First-principles data

* clean Ru(0001), Ru atom (in C10H9Ru; bonded to 8 C, and to 3 Ru of the surface) of reacted RuCp2 (split into C10H9Ru (on Ru) and H (on Ru)), coverage = 0.99/nm2: PBEsol ΔSCF on r2SCAN+rVV10 geometries (remark: its lab check passed, but had no case like this; other products may be lower; less sure for a transition metal in a compound) Ru 3d5/2 core-electron binding energy (CEBE) from EF on a scale anchored to one measured line 280.04 eV, Ru 3d5/2 chemical shift referenced to the substrate's own Ru 3d5/2 line 0.04 eV
* bare RuAl(110), surface Ru atom (bonded to 6 Al and 4 Ru, and to I of the adsorbate; level with the adsorbate-free surface's top heavy atom; one of 4 alike) beside intact adsorbed TiI4, coverage 1.00 per nm²: RPBE ΔSCF on r2SCAN+rVV10 geometries (remark: its lab check passed, but had no case like this; partly dissociated, with a bond stretched by over 18%; its calibration, in a metal, may not carry over; at best metastable, as a reacted form is lower) Ru 3d5/2 core-electron binding energy (CEBE) from EF on a scale anchored to one measured line 278.73 eV